## La2GaGe2 (C2/m), (20-1) surface
DFT (r2SCAN) results
work function: 3.2 eV

## Tl4SrTe3 (I4/mcm)
DFT (r2SCAN) results
magnetic moment: 0.0 μB/atom